{"formula": "orthorhombic CeGaO3(0 0 1) slab", "sg": "Pnma", "case": "thickness t = 8.1 Å", "xc": "PBEsol+SOC", "surface energy per unit area [J m⁻²]": 1.0}
{"formula": "monoclinic SrCuBiSe3(0 1 0) slab", "sg": "P21/m", "case": "thickness t = 6.1 Å", "xc": "DFT-HSE06", "surface energy per unit area [J m⁻²]": 0.6}
{"formula": "Ba2GeO2Te2", "sg": "P21/m", "case": "(010) surface, 15.9 Å film", "xc": "DFT-PBEsol", "surface energy per unit area [J m⁻²]": 0.3}
{"formula": "orthorhombic Pb2O3(0 0 1) slab", "sg": "Pnma", "case": "thickness t = 11.7 Å", "xc": "DFT-PBEsol", "remark": "doubtful: the cells may differ in a second way, such as a distortion that only some of them made, so their differences needn't come from the stated change", "surface energy per unit area [J m⁻²]": 0.6}
{"formula": "cubic V2MoCr(1 1 0) slab", "sg": "Fm-3m", "case": "thickness t = 6.3 Å", "xc": "MS0", "remark": "doubtful: it includes the strain energy of another functional's geometry", "surface energy per unit area [J m⁻²]": 3.1}
{"formula": "monoclinic Fr5Br2I3(1 1 0) slab", "sg": "C2/m", "case": "thickness t = 5.1 Å", "xc": "DFT-r2SCAN", "surface energy per unit area [J m⁻²]": 0.2}
{"formula": "Sc2MnGe2", "sg": "P4/mbm", "case": "(100) surface, 6.5 Å film", "xc": "DFT-PBEsol", "remark": "not the ground state", "surface energy per unit area [J m⁻²]": 1.9}
{"formula": "Mg2Zn3S4Se", "sg": "Cm", "case": "(010) surface, 7.8 Å film", "xc": "OFR2", "remark": "doubtful: it includes the strain energy of another functional's geometry", "surface energy per unit area [J m⁻²]": 0.6}
{"formula": "orthorhombic CaYCu2Ga4(1 1 0) slab", "sg": "Amm2", "case": "thickness t = 5.3 Å", "xc": "DFT-HSE06", "remark": "doubtful: it includes the strain energy of another functional's geometry", "surface energy per unit area [J m⁻²]": 1.3}
{"formula": "tetragonal GaAl4As2Sb3(1 0 0) slab", "sg": "I-4m2", "case": "thickness t = 4.2 Å", "xc": "HISS", "remark": "doubtful: it includes the strain energy of another functional's geometry", "surface energy per unit area [J m⁻²]": 0.6}
{"formula": "tetragonal Sc2As(1 0 0) slab", "sg": "P4/nmm", "case": "thickness t = 11.8 Å", "xc": "PET-OMAD-S (machine-learned potential)", "surface energy per unit area [J m⁻²]": 1.2}
{"formula": "Pd4Au4Bi", "sg": "I4/mmm", "case": "(110) surface, 12.3 Å film", "xc": "PET-OMAD-S (machine-learned potential)", "surface energy per unit area [J m⁻²]": 1.4}
{"formula": "orthorhombic Ag2Cu7(1 1 0) slab", "sg": "Immm", "case": "thickness t = 6.3 Å", "xc": "DFT-PBEsol", "surface energy per unit area [J m⁻²]": 1.4}
{"formula": "tetragonal Zr3ZnIn2(1 1 0) slab", "sg": "P4/mmm", "case": "thickness t = 6.5 Å", "xc": "DFT-r2SCAN", "surface energy per unit area [J m⁻²]": 1.5}
{"formula": "tetragonal TaW4Mo4(1 0 0) slab", "sg": "I4/mmm", "case": "thickness t = 9.5 Å", "xc": "DFT-r2SCAN", "surface energy per unit area [J m⁻²]": 3.9}
{"formula": "orthorhombic HfCrAl4(0 0 1) slab", "sg": "Pmma", "case": "thickness t = 6.6 Å", "xc": "MACE-MPA-0 (machine-learned potential)", "surface energy per unit area [J m⁻²]": 1.3}
{"formula": "tetragonal W3GeSi5(1 1 0) slab", "sg": "I4mm", "case": "thickness t = 9.1 Å", "xc": "DFT-PBEsol", "surface energy per unit area [J m⁻²]": 2.4}
{"formula": "tetragonal Au2Ag2SnBi(1 0 0) slab", "sg": "I4mm", "case": "thickness t = 6.2 Å", "xc": "DFT-HSE06", "remark": "doubtful: it includes the strain energy of another functional's geometry", "surface energy per unit area [J m⁻²]": 0.6}
{"formula": "tetragonal Hf2CuGa2(1 0 0) slab", "sg": "P4/mbm", "case": "thickness t = 9.5 Å", "xc": "PET-OMAD-S (machine-learned potential)", "surface energy per unit area [J m⁻²]": 2.0}
{"formula": "monoclinic Ta4WC5(1 0 0) slab", "sg": "C2/m", "case": "thickness t = 9.0 Å", "xc": "vdW-DF-cx", "remark": "doubtful: it includes the strain energy of another functional's geometry", "surface energy per unit area [J m⁻²]": 3.7}
{"formula": "orthorhombic Y6Au5Sn(0 1 0) slab", "sg": "Cmmm", "case": "thickness t = 15.2 Å", "xc": "DFT-HSE06", "remark": "doubtful: it includes the strain energy of another functional's geometry", "surface energy per unit area [J m⁻²]": 1.0}
{"formula": "tetragonal ZrNbMn2(1 1 0) slab", "sg": "P4/mmm", "case": "thickness t = 6.5 Å", "xc": "DFT (LDA)", "remark": "doubtful: it includes the strain energy of another functional's geometry", "surface energy per unit area [J m⁻²]": 2.8}
{"formula": "tetragonal Fr5AuBr4(1 0 0) slab", "sg": "I4/mmm", "case": "thickness t = 10.3 Å", "xc": "DFT-HSE06", "surface energy per unit area [J m⁻²]": 0.2}
{"formula": "monoclinic InGa5N6(1 0 0) slab", "sg": "C2", "case": "thickness t = 4.9 Å", "xc": "DFT-HSE06", "surface energy per unit area [J m⁻²]": 1.9}
{"formula": "tetragonal Hf2ZnIn(1 1 0) slab", "sg": "P4/mmm", "case": "thickness t = 4.3 Å", "xc": "DFT (LDA)", "surface energy per unit area [J m⁻²]": 1.8}
{"formula": "Pd6Cu2Ge", "sg": "C2/m", "case": "(100) surface, 8.0 Å film", "xc": "DFT-HSE06", "remark": "doubtful: it includes the strain energy of another functional's geometry", "surface energy per unit area [J m⁻²]": 1.4}
{"formula": "HfNb2VN4", "sg": "P3m1", "case": "(11-20) surface, 4.4 Å film", "xc": "PET-OMat-S (machine-learned potential)", "surface energy per unit area [J m⁻²]": 2.0}
{"formula": "Sc2Mn2CSi2", "sg": "I4/mmm", "case": "(100) surface, 5.7 Å film", "xc": "DFT-HSE06", "remark": "doubtful: it includes the strain energy of another functional's geometry", "surface energy per unit area [J m⁻²]": 1.8}
{"formula": "hexagonal MnCuGa(10-10) slab", "sg": "P63/mmc", "case": "thickness t = 10.6 Å", "xc": "DFT-r2SCAN", "surface energy per unit area [J m⁻²]": 1.7}
{"formula": "tetragonal Co2NiGa3(1 1 0) slab", "sg": "P4/mmm", "case": "thickness t = 5.9 Å", "xc": "DFT-HSE06", "remark": "doubtful: it includes the strain energy of another functional's geometry", "surface energy per unit area [J m⁻²]": 1.8}
{"formula": "cubic RhInBi(1 1 0) slab", "sg": "F-43m", "case": "thickness t = 11.4 Å", "xc": "DFT-PBEsol", "surface energy per unit area [J m⁻²]": 0.8}
{"formula": "tetragonal TaRhAl2(1 1 0) slab", "sg": "P4/mmm", "case": "thickness t = 12.4 Å", "xc": "SOGGA", "remark": "doubtful: it includes the strain energy of another functional's geometry", "surface energy per unit area [J m⁻²]": 2.4}